Computed values

monoclinic ordered Hg$_{0.6}$Zn$_{0.4}$Se$_{0.2}$Te$_{0.8}$(010) slab (Cm, monoclinic), 9.0 Å film; PBE; ionization energy 5.13 eV
monoclinic In$_{2}$O$_{3}$(110) slab (C2/m, monoclinic), 6.4 Å film; LAK; ionization energy 7.05 eV; vs measured: In2O3 (Ia-3): ionisation energy 8.15 eV
rhombohedral InO$_{3}$Sc(0001) slab (R$\bar{3}$, rhombohedral), 14.4 Å film; PBEsol; ionization energy 6.27 eV
Sn2Ge2Se3S5, sheet; HSE03 (remark: doubtful); ionization energy 6.59 eV
cubic Br$_{6}$CsRbSn(110) slab (F$\bar{4}$3m, cubic), 7.9 Å film; PBE+D3(BJ); ionization energy 6.36 eV
orthorhombic IrSbTe(100) slab (Pca2$_{1}$, orthorhombic), 12.8 Å film; PBE; ionization energy 4.77 eV
monoclinic GeSSe$_{5}$Sn$_{2}$ (Cm, monoclinic), freestanding sheet, 3 layers; PBE+D3(BJ) (remark: doubtful); ionization energy 5.88 eV
β-NaS(11$\bar{2}$0) slab (P6$_{3}$/mmc, hexagonal), 11.1 Å film; PBE; ionization energy 3.91 eV
α-LiFeO2-type InLiO$_{2}$(100) slab, 4.3 Å film; r2SCAN; ionization energy 5.65 eV
rhombohedral AgCl$_{2}$Li(10$\bar{1}$0) slab (R$\bar{3}$m, rhombohedral), 5.4 Å film; PBE; ionization energy 5.90 eV
rhombohedral ordered In$_{0.8}$Ga$_{0.2}$P$_{0.6}$As$_{0.4}$(11$\bar{2}$0) slab (R3m, rhombohedral), 6.2 Å film; PBEsol; ionization energy 5.13 eV
NbS2Br2 (P-1), sheet, 1 layer; HSE06@PBE; ionization energy 5.97 eV
α-F$_{2}$Pb(001) slab, 11.7 Å film; HSE06@PBE; ionization energy 7.62 eV
rhombohedral ordered Ge$_{0.25}$Si$_{0.75}$(11$\bar{2}$0) slab (R3m, rhombohedral), 5.9 Å film, hydrogen-capped; HSE06@PBE; ionization energy 5.20 eV
GeS$_{2}$, point defect Vac$_{Ge}^{0}$ in a sheet, 36-atom cell; PBE; ionization energy 5.80 eV
monoclinic ordered Al$_{0.25}$Ga$_{0.75}$N(010) slab (Cm, monoclinic), 4.7 Å film; LDA; ionization energy 5.77 eV
monoclinic ordered Mg$_{0.25}$Zn$_{0.75}$S$_{0.75}$Se$_{0.25}$(010) slab (Cm, monoclinic), 5.8 Å film; PBEsol; ionization energy 6.11 eV
trigonal ordered Cd$_{0.5}$Hg$_{0.5}$Te(11$\bar{2}$0) slab (P3m1, trigonal), 9.2 Å film; PBEsol; ionization energy 5.22 eV
Pb3SSeTe (#156), (11-20) surface plane, slab thickness = 8.7 Å; PW91; ionization energy 4.76 eV
tetradymite Bi$_{2}$STe$_{2}$, freestanding sheet, 1 layer; optB88-vdW; ionization energy 5.69 eV
tetragonal Li$_{3}$PS$_{4}$(100) slab (I$\bar{4}$2m, tetragonal), 14.0 Å film; PBE; ionization energy 5.79 eV
orthorhombic O$_{2}$Zr(100) slab (Pca2$_{1}$, orthorhombic), 10.5 Å film; LDA; ionization energy 7.64 eV
orthorhombic P$_{2}$SSi$_{2}$(010) slab (Cmc2$_{1}$, orthorhombic), 6.3 Å film; PBEsol; ionization energy 5.01 eV
rutile HfO2 (P42/mnm), (001) surface, 14.6 Å film; PBE; ionization energy 5.60 eV